atomic phosphorus (one atom) on free-standing pristine ML 1H-WS2 (activated complex for permeation) was studied in r²SCAN+rVV10, where its distance from the sheet's mid-plane equals 0.02 Å, its Bader charge of P equals 0.20 e, its magnetic moment in the PAW sphere of P equals 0.00 μB, its shortest distance from the guest P to the sheet's W equals 2.21 Å, its largest displacement of an atom of the sheet equals 0.38 Å and its deformation energy of the sheet equals 3.86 eV.

Within r²SCAN on HSE06 geometries, Ca on Al's site next to Zr on Al's site in wurtzite AlN [P63mc] (charge +1, spin 1/2, about C1 symmetry, nucleus: N with 4 Al at 1.85 to 1.90 Å, 2.76 Å from the atom with the most spin) (remark: in a test radical the isotropic part was over 25% off the all-electron value) is found to have an isotropic ¹⁴N hyperfine coupling a of 5.58 MHz and an axial ¹⁴N hyperfine coupling b (A∥ = a + 2b) of 4.15 MHz.

The band of the antisymmetric C-H stretch of CH3 bonded to Al and Mo (one mode per cell) at the reacting site after the step AlHMe2 → AlMe2* + H* on adsorbate-free Mo(110) (computational cell 1.1 nm² in area) was studied in r²SCAN+rVV10 (remark: such values missed their lab check in r2SCAN+rVV10; the product may have lower forms), where its harmonic wavenumber equals 3087 cm-1, its anharmonic wavenumber (Morse estimate) equals 2955 cm-1 and its harmonic wavenumber with D in place of H equals 2286 cm-1.

the Co monomer on Ta(110) with a quarter of the first-layer atoms replaced by Ru was studied in r²SCAN+rVV10 (remark: the added element's arrangement is assumed), where its distance to the nearest Ta atom (at the easiest hop's saddle) equals 2.42 Å, its height above the clean surface's outermost atom (at the easiest hop's saddle) equals 1.92 Å, its Bader charge (at the easiest hop's saddle) equals -0.36 e and its magnitude of its Hirshfeld spin moment (at the easiest hop's saddle) equals 1.88 μB.

Within PBEsol, an isolated Ir atom adsorbed at the B-type ledge of Al(111) (triangular microfacet geometry) (remark: the adatom is metastable, as it's lower once it enters or rearranges the surface) is found to have an energy at the step's foot relative to the terrace of -1.565 eV.

Within HSE06 ΔSCF on r²SCAN+rVV10 geometries, a Si atom (in H2ISi; bonded to 2 H and I, and to As of the surface) of reacted SiH2I2 (split into H2ISi (on As) and I (on Ga)) on clean GaAs(110) (surface coverage 0.74 nm⁻²) (remark: not checked against measurements; other products may be lower) is found to have a core-level Si 2p3/2 binding-energy shift (relative to Si bonded to 2 H and 2 I in gaseous SiH2I2) of -1.86 eV.

Within optB88-vdW on rev-vdW-DF2 geometries, an ordered monolayer of the phosphonic acid C12H27O3P (R-PO(OH)2 → RPO3* + H2, R = dodecyl) on clean NiAl(110) surface (remark: this kind of calculation missed its lab check; at one density or more, the molecules pull a cation off the surface, and may etch it) is found to have a packing density with the lowest energy per molecule (out of 3.46 and 4.33) of 3.46 molecules/nm².

An O atom (neighbours Ga at 1.82 Å (which has 4 O), Zn at 1.93 Å (4 O), Zn at 1.96 Å (3 O); 2.5 Å from the defect) at an O vacancy (charge 0; the missing O was bonded to 1 Ga and 3 Zn; nearest metals Zn at 1.5 Å, Zn at 1.6 Å, Zn at 1.6 Å, Ga at 2.6 Å and Zn at 3.2 Å) in amorphous Ga-Zn oxide (Ga:Zn = 1:5) was studied in r2SCAN (remark: not checked against measurements; a learned potential made the glass; with the core hole its sign may differ), where its initial-state O 1s binding-energy shift (relative to its element's mean in the defect-free film) equals -0.56 eV and its initial-state O 1s binding-energy shift (relative to the same atom without the defect) equals -0.36 eV.